GaAl<sub>2</sub>N<sub>3</sub> (space group Cmc2<sub>1</sub>), In-for-Ga substitution, substitution level 1/4 by vdW-DF-C09 (remark: doubtful: it includes the strain energy of another functional's geometry) => substitution energy 1.75 eV
Nb2W2S5Se3 (space group P3m1), I substituting for Se (site 2 of 3), 1 in 9 by PBE+D3(BJ) => substitution energy 0.07 eV
willemite-II Si<sub>3</sub>N<sub>4</sub>, Ga-for-Si substitution, substitution level 1/12 by GGA-PBEsol (remark: doubtful: it includes the strain energy of another functional's geometry) => substitution energy 2.97 eV
face-centered cubic Ru, substitutional Fe dopant, substitution level 1/27 by GGA-PBEsol => substitution energy 0.25 eV
HfSe<sub>2</sub>, Ti-for-Hf substitution in a sheet, substitution level 1/12 by GGA-PBEsol (remark: doubtful) => substitution energy 0.78 eV
Zr<sub>2</sub>TaNbN<sub>4</sub> (space group Pmm2), Sb-for-Nb substitution, substitution level 1/4 by PET-OMAD-S (machine-learned potential) => substitution energy 5.64 eV
W<sub>2</sub>C (space group P-31m), N-for-C substitution (site 2 of 2), substitution level 1/9 by GGA-PBE => substitution energy 0.05 eV
rhombohedral BiFeO<sub>3</sub>, Mn-for-Fe substitution, substitution level 1/6 by GGA-PBEsol => substitution energy -0.89 eV
Pt<sub>2</sub>GeSi (space group Pmc2<sub>1</sub>), As-for-Ge substitution, substitution level 1/8 by r2SCAN meta-GGA (remark: doubtful: it includes the strain energy of another functional's geometry) => substitution energy 0.77 eV
PdSe<sub>2</sub> (space group Pa-3), Co-for-Pd substitution, substitution level 1/8 by MACE-MPA-0 (machine-learned potential) => substitution energy 0.16 eV
GeHfO4 (space group P63mc), Bi substituting for Ge, 1 in 6 by GGA-PBEsol (remark: doubtful: it includes the strain energy of another functional's geometry) => substitution energy 3.59 eV
LiHg<sub>3</sub> (space group P6<sub>3</sub>/mmc), Zn-for-Li substitution, substitution level 1/6 by GGA-PBEsol (remark: doubtful: it includes the strain energy of another functional's geometry) => substitution energy 1.77 eV
Au (space group I4/mmm), Li substituting for Au, under +1.6% of biaxial strain in the (001) plane, 1 in 27 by PET-OMat-S (machine-learned potential) => substitution energy -1.62 eV
NaAlSi (space group Cmme), Cu-for-Si substitution, -1% (110) epitaxial strain, dopant fraction 1/8 by PET-OMat-S (machine-learned potential) => substitution energy 0.69 eV
ReMo3S8 (space group Pmm2), point defect In_Mo (site 3 of 3), 1 of 6 replaced by MACE-MPA-0 (machine-learned potential) (remark: doubtful: it includes the strain energy of another functional's geometry) => substitution energy 4.73 eV
LiPd<sub>2</sub>Sn (space group Fm-3m), Fe-for-Pd substitution, substitution level 1/16 by MACE-MPA-0 (machine-learned potential) => substitution energy 1.76 eV